monoclinic Ti₄Zn₂O(100) in C2/m | DFT-r2SCAN | surface energy σ 1.8 J/m^2
Sr2MgWO6 in Fm-3m, (100) surface | DFT-r2SCAN | surface energy σ 1.3 J/m^2
Zr2Fe3Ni4 in C2/m, (001) surface | DFT-r2SCAN | surface energy σ 2.0 J/m^2
monoclinic Sc₄ZrO(100) in C2/c | r2SCAN+rVV10 | surface energy σ 1.6 J/m^2